Calculations on NbCd3 (Pm-3m) with r2SCAN yield a calculated band gap of 0.00 eV. With LDA, we obtain for Sn4S3Te (Amm2) (on the lattice of Pb4S3Te) a calculated band gap of 0.00 eV. Calculations on Li2BeSi (F-43m) with PBEsol yield a calculated band gap of 0.33 eV. Calculations on ZrCoGe (Pnma) (-1% uniaxial strain along [010]) with PBEsol yield a calculated band gap of 0.00 eV. With LAK, we obtain for Rh2Cd3 (P-3m1) a calculated band gap of 0.00 eV. With HSE06+D3(BJ), we obtain for SnRe2S5Te (P3m1) a calculated band gap of 0.00 eV. Calculations on Ni2Cu3 (Immm) (+2% biaxial strain in the (100) plane, other dimensions held) with HSE06 yield a calculated band gap of 0.00 eV. Calculations on CdIn2SnAs3P (P1) with r2SCAN yield a calculated band gap of 0.00 eV. With HISS, we obtain for Zn3Sn2Se2Te3 (C2/m) (remark: doubtful: it relaxed to a cell whose proportions differ from the given one's by over 8%) a calculated band gap of 0.24 eV. With r2SCAN-L, we obtain for LaFe2Si2N (Cmmm) (remark: not the ground state) a calculated band gap of 0.00 eV. Calculations on ZrPt2S2Se4 (Cm) with rev-vdW-DF2 yield a calculated band gap of 0.43 eV. Calculations on C3H20Cl2N2O5Pt (P-1) (at 1.5 GPa) with GW (G₀W₀@r2SCAN) yield a calculated band gap of 4.68 eV. Calculations on Sc8Au6CdIn (C2/m) with r2SCAN yield a calculated band gap of 0.00 eV. Calculations on VAsO5 (P4/nmm) (on the lattice of VPO5) with r2SCAN+D3(BJ) yield a calculated band gap of 2.13 eV. With PBEsol, we obtain for NaCoRhF6 (P312) (on the lattice of AgCoRhF6) (remark: doubtful) a calculated band gap of 0.52 eV. With PBEsol, we obtain for CsRb2CdF5 (Immm) a calculated band gap of 4.25 eV. With optB88-vdW, we obtain for C28H20N2O2S2 (P21/c) (at 0.5 GPa) a calculated band gap of 1.15 eV. With r2SCAN0, we obtain for AlSBr (P3m1) a calculated band gap of 4.68 eV. With HISS+SOC, we obtain for Zn2Ge2Sb3P (C2) a calculated band gap of 0.83 eV. With HSE06, we obtain for Pt3Cu4 (R3m) (-1% biaxial strain in the (0001) plane) a calculated band gap of 0.00 eV. Calculations on Hf3NbC2Si2 (P3m1) (+4.5% uniaxial strain along [1-100], other dimensions held) with TM yield a calculated band gap of 0.00 eV. With HSE06, we obtain for BePb3Te3S (R3m) a calculated band gap of 1.06 eV. With PBEsol, we obtain for V6CrGe (P3) a calculated band gap of 0.00 eV. With PBEsol+D3, we obtain for InAl3P4 (Amm2) a calculated band gap of 1.27 eV.